Simulation summary

## Br1 I2 Pb1 Rb1 in Pmmm, #47
PBEsol results
computed minimum direct band gap: 2.061 eV